Crystal & Symmetry & Functional & Result \\
\hline
CsH2PO3 & P21/c & r2SCAN+SOC & valence-band spin-splitting energy 0.00 meV; coefficient α of the SOC-induced valence-band spin splitting 0.00 eV Å; spin-splitting energy ΔE (CB) 0.00 meV; conduction-band spin-splitting constant α 0.00 eV Å \\
NiNaRbP2 & Cmcm & DFT-r2SCAN & ΔHf -0.6 eV atom⁻¹ \\